DFT results

Ir8Pd intermetallic (I4/mmm, #139) by r2SCAN => N(EF) with SOC 1.04 per eV per atom
HfZr2NiPd3As4 (Pm, #6) by r2SCAN => N(EF) with SOC 0.13 per eV per atom